Simulation summary

Crystal, Space group, System, Theory, Remark, Result
solid MgF₂, P42/mnm, etch reaction MgF2(s) + 2 THF(g) → MgF2(THF)2(g), HSE06-D3(BJ)//r2SCAN+rVV10, only r2SCAN+rVV10 has a lab check's verdict, overall reaction energy per atom removed 1.90 eV
PH3 adsorbed on bare zinc-blende ZnS(110), -, "coverage 0.82 per nm², intact", RPBE-D3//r2SCAN+rVV10, the same calculation in r2SCAN+rVV10 missed its lab check, adsorption energy (negative if bound) -0.66 eV
wurtzite GaN, -, "Cd_Ga-Ca_Ga pair, charge -1, spin 1/2, about Cs symmetry, nucleus: N with 3 Ga at 1.90 to 1.91 Å and 1 Cd at 2.16 Å, 3.34 Å from the atom with the most spin, mean of 2 alike", HSE06, -, principal ¹⁴N hyperfine value (smallest in size) 0.02 MHz; principal ¹⁴N hyperfine value (middle in size) 0.08 MHz; principal ¹⁴N hyperfine value (largest in size) 6.13 MHz; core-polarization part of the isotropic ¹⁴N hyperfine coupling -1.96 MHz
C₂H₂* on Al-terminated NiAl(100), -, -, rev-vdW-DF2, this method missed its lab check, adsorption energy (negative if bound) -3.11 eV; formation energy (against CH4(g) and H2(g)) 1.40 eV
solid Mn(C13H9)(CO)3 (C13H9 has SMILES c1ccc2c(c1)cc1cccc[c-]12), -, "molecular crystal, P212121, Z = 8 (primitive cell)", PBE0-D4//rev-vdW-DF2, the same calculation in rev-vdW-DF2 missed its lab check on differences between like compounds, static sublimation energy (no vibrations) 101.5 kJ/mol; sublimation enthalpy at 298 K (estimated as the static energy minus 2RT) 96.6 kJ/mol; D4 dispersion part of the static sublimation energy 108.2 kJ/mol
missing O atom near the interface of amorphous La₂O₃ with amorphous SiO₂, -, "at a depth of 2.2 Å in amorphous La₂O₃ from interface 2, 4-fold coordinated by La", TASK, one site in one model; shallow levels aren't counted; a lower structure may be missing, stable charge with the Fermi level at the VBM of amorphous La2O3 2 e; stable charge with the Fermi level at the CBM of amorphous La2O3 0.00 e
"Ca-doped, O-deficient tetragonal HfO₂ (P42/nmc) with Ca on 6.25% of cation sites and compensating vacancies on 3.12% of O sites", -, "in-plane lattice fixed to the polar phase's (111) plane at +2% biaxial strain, most stable orientation of this phase, one Hf₃₀Ca₂O₆₂ special quasirandom structure", LDA, "the same calculation in r2SCAN+rVV10 missed its lab check; the tetragonal cell is distorted, and is tetragonal only on average", energy relative to the polar Pca21 film -24.1 meV per formula unit
Al2Ca, Fd-3m, "added Ca atom, having taken the site of one Al, which it pushed off", r2SCAN + defect scattering theory, "not checked against measurements; less reliable, as a host atom has left its site", residual resistivity in the dilute limit 25.8 μΩ cm per at.%
TaN, P6̄2m, "Sn_N, Δμi ≤ 0 and vacancy E_f ≥ 0 as the only bounds on the rich limits, no limits from other compounds", PBEsol on r2SCAN geometries, not checked against measurements; may not be converged with the cell's size, "solution energy (Ta-rich, Sn from bulk Sn) 8.67 eV; solution energy (N-rich, Sn from bulk Sn) 11.36 eV"
4H-SiC, -, "complex of a fluorine interstitial and vanadium incorporated on the silicon sublattice, 4H polytype, charge +1, spin 1/2, on the quasi-cubic site of Si, about C1 symmetry, nucleus: C with 3 Si at 1.87 to 1.88 Å and 1 V at 1.91 Å, 1.91 Å from the atom with the most spin", r2SCAN on HSE06 geometries, in a test radical the isotropic part was over 25% off the all-electron value, isotropic ¹³C hyperfine coupling a -16.9 MHz; axial ¹³C hyperfine coupling b (A∥ = a + 2b) -1.78 MHz
α-Al₂O₃, R3̄c, "La_Al-C_O pair, charge +1, spin 1/2, about C1 symmetry, nucleus: O with 3 Al at 1.82 to 2.14 Å, 2.35 Å from the atom with the most spin", HSE06, this charge is never the stable one, principal ¹⁷O hyperfine value (smallest in size) -67.5 MHz; principal ¹⁷O hyperfine value (middle in size) -68.1 MHz; principal ¹⁷O hyperfine value (largest in size) -131 MHz; core-polarization part of the isotropic ¹⁷O hyperfine coupling 16.6 MHz
amorphous phase of In-Ga-Zn-O with 1:1:4 cation stoichiometry, -, "O atom (neighbours Zn at 1.88 Å (which has 4 O), Zn at 1.92 Å (4 O), In at 2.27 Å (6 O), Zn at 2.47 Å (4 O); 2.57 Å from the defect) at an O vacancy with one H 2.9 Å away (charge -1; as H on metal; the missing O was bonded to 4 Zn; the metals nearest to the vacant site are Zn at 1.1 Å, Zn at 1.6 Å, Zn at 2.2 Å, Zn at 3.2 Å and Zn at 3.3 Å)", LAK on r2SCAN geometries, "such values missed their lab check; a learned potential made the glass; metals trap two of the electrons, and in HSE06 such forms are almost never as stable as charge +1; includes a lasting rearrangement of the glass", quadrupole coupling C_Q of ¹⁷O -1.06 MHz; field-gradient asymmetry η 0.41
reaction Ni(CH2CHCH2)(Cp)* → Ni(CH2CHCH)(Cp)* + H* on Si-terminated NiSi2(111) precovered with 2.6 N(CH3)2 per nm², -, in-plane cell area 1.15 nm², harmonic transition-state theory on RPBE//rev-vdW-DF2, "may be too fast, as any rise to the separated fragments isn't counted; the reactant is unbound in this method, so this means little", log10 of the forward rate constant in s⁻¹ (200 °C) 0.8; log10 of the forward rate constant in s⁻¹ (300 °C) 3.0; log10 of the forward rate constant in s⁻¹ (400 °C) 4.6
"shorted parallel-plate capacitor made of (0001)-oriented WZ Al₀.₆₇Sc₀.₃₃N and (111)-oriented, tantalum-terminated TaN electrodes", -, "8 cation planes thick, ordered alloy with zigzag chains of the rarer cation, rock-salt TaN strained to fit the film, abrupt single-domain model, polarized from bottom to top, with one N vacancy in the outermost layer at the top interface, one per 55 Å², neutral cell, planes counted from the interface that the polarization points away from", r2SCAN+rVV10, not checked against measurements; the electrode is strained by up to 5.4%; an electrode reconstructed, density of states at the Fermi level in cation plane 1 0.044 per eV per cation; density of states at the Fermi level in cation plane 2 0.0045 per eV per cation; density of states at the Fermi level in cation plane 3 0.00061 per eV per cation; density of states at the Fermi level in cation plane 4 0.00013 per eV per cation; density of states at the Fermi level in cation plane 5 0.00042 per eV per cation; density of states at the Fermi level in cation plane 6 0.0036 per eV per cation
reaction Ni(EtCp)2* → Ni(cyclo[C(CHCH3)CHCHCHCH])(EtCp)* + H* on Ni/Si-terminated NiSi(111) precovered with 7.8 Ni per nm², -, in-plane cell area 1.54 nm², r2SCAN+rVV10//rev-vdW-DF2, the same calculation in rev-vdW-DF2 missed its lab check on clean surfaces' barriers; the clean surface was searched harder than the layer; it binds differently on the clean surface, "energy of the transition state less that on the clean surface, both relative to the gas -0.52 eV"
orthorhombic Sb₂Se₃, Pnma, "Arᵢ, optimal growth conditions for doping, Ar at 0 eV on a chemical-potential scale where the pure element is 0", r2SCAN+rVV10 with HSE06 band edges, a lower state may be missing; not converged with the cell's size; not checked against measurements, formation energy with Fermi level at valence band top (charge +1) 2.06 eV; formation energy with Fermi level at valence band top (charge 0) 1.56 eV; formation energy with Fermi level in mid gap 1.56 eV